DFT results

compound	space group	system	theory	remark	theoretical bandgap [eV]
Sn2Hg2ZnS5	R3m, rhombohedral	-	DFT (LDA)	doubtful: the gap is so narrow that the bands may be crossed or inverted	0.07
In3GaP2Sb2	Cm	at 3 GPa	DFT (LDA)	-	0.00